Simulation summary

- Pb3FeTa2O9 (space group Cm, No. 8): r2SCAN net spin moment 0.3 μ_B/atom
- AuInO2 (space group R-3m, No. 166): AM05 near-Fermi-level density of states (DOS, window half-width ≈ 0.2 eV) 0.162 states/eV per atom, average Fermi velocity 1.873 10⁵ m/s
- SiGe (space group Imm2, No. 44), -0.8% [100] uniaxial strain: GFN1-xTB (tight binding) calculated electronic band gap 0.3 eV; vs observed: Si0.5Ge0.5 (alloy, amorphous): optical gap 1.45 eV (film, hydrogenated a-Si,Ge:H, about 50 at.% Ge, glow discharge, Tauc plot)
- V4CN3 (space group Pm-3m, No. 221): PBEsol near-Fermi-level density of states (DOS, window half-width ≈ 0.2 eV) 0.758 states/eV per atom, G_Hill 203.3 GPa, E_Hill 508.7 GPa, elastic stiffness c11 726.3 GPa, elastic stiffness c12 148.3 GPa, elastic stiffness c44 160.1 GPa
- InGa3AlN5 (space group Cm, No. 8), +1% [100] uniaxial strain: SevenNet-l3i5+D3(BJ) (machine-learned potential) cell volume per atom 12 A^3/atom
- Cd2SnO4 (space group Fd-3m): PBE+D3(BJ) (remark: doubtful: the gap is so narrow that the bands may be crossed or inverted) calculated min. direct gap 0.080 eV
- SnSi2Ge3 (space group I-4m2, No. 119), under biaxial strain of -0.75% in the (001) plane: GFN1-xTB (tight binding) (remark: without LO-TO splitting) highest Γ-point phonon frequency 346 1/cm
- La2NiZnS6 (space group R-3, No. 148), external pressure of 1 GPa: PBE total DOS at the Fermi energy 0.439 states/eV per atom